Simulation summary

## wadsleyite (Mg₂SiO₄) [Imma], point defect Bi_Si, on 1 of 4 sublattice sites
r2SCAN-L results
remark: doubtful: it includes the strain energy of another functional's geometry
substitution energy E_sub: 6.90 eV